Computed values

## baddeleyite-type HfO$_2$, defect pair of substitutional F on the O site and substitutional La on the Hf site (FO–LaHf), charge +1, spin 1/2, on the O site with 3 Hf at a mean 2.08 Å, about C1 symmetry, nucleus: Hf with 7 O at 2.02 to 2.46 Å, 2.04 Å from the atom with the most spin
r²SCAN on HSE06 geometries results
Voronoi atomic spin population ρ: -0.012 electrons

## uncoated wurtzite-phase ZnO (10-10), ordered monolayer of the amine C10H6F17N (R-NH2 → RNH2*, R = 1H,1H,2H,2H-perfluorodecyl)
rev-vdW-DF2 results
remark: not checked against measurements; a small difference, which magnifies errors
ΔE per added molecule (1.99 → 2.39 molecules/nm², ΔE < 0 favorable): -2.1 eV
ΔE per added molecule (2.39 → 2.98 molecules/nm², ΔE < 0 favorable): -2.0 eV